rVV10 predicts that triclinic C4H20B4Cl2N2O6 (P-1) (ε = +2.4% along [010], all other strain components zero) (remark: doubtful) has a hole eff. mass (directional harmonic avg.) of 6.098 mₑ.